At the DFT-PBEsol level, InGaAl3Sb5 in Cm (+0.8% biaxial strain in the (001) plane) shows a hole mass (harmonic mean over directions) of 0.107 m_e, an energy relative to the unstrained cell of 0.928 meV/atom and a mean in-plane stress, positive in tension of 0.634 GPa. According to DFT-r2SCAN, Rh2NbMg in Fm-3m (with the lattice vectors of MgNbFe2) has a mean Fermi velocity of 2.948 10⁵ m/s and an elastic constant C12 of 203.4 GPa. At the HSE03 level, Al4PtNiIr4Mn2Ti4 in I-42m shows a density of states within about 0.4 eV of the Fermi level of 0.205 states/eV per atom. At the DFT (LDA) level, AuK2Rb2Br2Cl in P2/m (remark: doubtful: it includes the strain energy of another functional's geometry) shows a formation energy of -1.49 eV/atom.